Calculated properties

## ZnSnCd2O4 (Pm), -2.4% biaxial strain in the (001) plane
r2SCAN+D3(BJ) results
strain energy per atom: 6.009 meV/atom
avg. in-plane stress (+ = tension): -2.507 GPa

## GeSi11 (Pmm2)
r2SCAN results
compression modulus: 95 GPa

## In4Li5 (P-3m1), +2.4% uniaxial strain along [11-20], other dimensions held
PBEsol results
near-Fermi-level density of states (DOS, window half-width ≈ 0.2 eV): 0.173 states/eV per atom
strain energy per atom: 2.553 meV/atom
uniaxial stress σ (positive in tension): 1.967 GPa

## MoHfO5 (C2/m), -2.4% uniaxial strain along [100]
PBEsol results
lowest optical phonon frequency at Γ (imaginary shown as negative): 35.21 cm⁻¹

## bcc vanadium
LDA results
near-Fermi-level density of states (DOS, window half-width ≈ 0.2 eV): 1.669 states/eV per atom
average v_F: 4.225 10⁵ m/s
Hill-averaged shear modulus G_H: 24.84 GPa
E_VRH: 71.68 GPa
elastic constant C11: 313.5 GPa
elastic constant C12: 158.7 GPa
observed: shear modulus = 46.7 GPa (A2), Young's modulus = 130 GPa (bcc), C11 = 228.7 GPa (bcc, 298 K), C12 = 119.08 GPa (cubic, single crystal, 150 K)

## Al6Cu3Mn2Re (C2/m), +4.5% uniaxial strain along [001]
LDA results
net spin moment: 0.43 μ_B/atom

## As3Sb (Pm), +1.6% uniaxial strain along [001], other dimensions held
PBEsol+D3(BJ) results
strain energy per atom: 3.107 meV/atom
uniaxial stress σ (positive in tension): 2.532 GPa

## ZrCl4 (P2/c), +2.25% shear strain between [010] and [001]
LDA results
remark: doubtful
harmonic mean of the directional hole effective masses: 1.380 m_0